formula & symmetry & case & method & result \\
\hline
ZrSn$_2$S$_6$ (zirconium tin sulfide) & #162 & 2D form, 3 ML & r2SCAN+D3(BJ) & m$_h$* (harmonic average over directions) 2.391 m_e \\
CsIO$_6$Sr$_2$ & #146 & - & HSEsol & computed band gap E$_g$ 4.15 eV \\